Calculated properties

LaLu3O6 (space group Pmn2_1) by DFT-r2SCAN → average distance from Lu to its 6 nearest neighbors 2.294 Å
YLuZrP3 (space group Cmcm) by DFT-r2SCAN → average distance from Lu to its 6 nearest neighbors 2.743 Å